Simulation summary

According to r2SCAN meta-GGA, monoclinic SbP<sub>2</sub>O<sub>7</sub> (P2<sub>1</sub>/c, no. 14) has a m<sub>e</sub>* of 2.20 m_e.
At the r2SCAN+rVV10 level, Na3La2YSe6 (C2/m) shows a m<sub>e</sub>* of 0.59 m_e.
At the r2SCAN meta-GGA level, monoclinic RhCr<sub>2</sub>NaO<sub>8</sub> (C2/m, no. 12) shows a m<sub>e</sub>* of 1.30 m_e.
According to r2SCAN+rVV10, monoclinic Hf<sub>2</sub>NpSe<sub>6</sub> (C2/m, no. 12) has a m<sub>e</sub>* of 3.30 m_e.
According to r2SCAN+rVV10, orthorhombic BiTlSeCl<sub>2</sub> (Cmcm, no. 63) has a m<sub>e</sub>* of 0.16 m_e.
According to r2SCAN+rVV10, RbPdI2Br6 (P1) has a m<sub>e</sub>* of 1.50 m_e.
At the r2SCAN meta-GGA level, trigonal PtSrF<sub>6</sub> (P-31c, no. 163) shows a m<sub>e</sub>* of 5.60 m_e.
At the r2SCAN meta-GGA level, Na3Cu(CO3)(PO4) (P21/m) shows a m<sub>e</sub>* of 17.00 m_e.
According to r2SCAN meta-GGA, monoclinic HfMgY<sub>2</sub>O<sub>6</sub> (P2<sub>1</sub>/c, no. 14) has a m<sub>e</sub>* of 1.30 m_e.
At the r2SCAN meta-GGA level, monoclinic Ba<sub>5</sub>Ta<sub>2</sub>O<sub>11</sub> (C2/c, no. 15) shows a m<sub>e</sub>* of 1.60 m_e.
At the r2SCAN+U level, BiIn2CrO6 (R3) shows a m<sub>e</sub>* of 1.10 m_e.
At the r2SCAN+rVV10 level, monoclinic Rb<sub>3</sub>Cs<sub>2</sub>H<sub>5</sub> (C2/m, no. 12) shows a m<sub>e</sub>* of 0.55 m_e.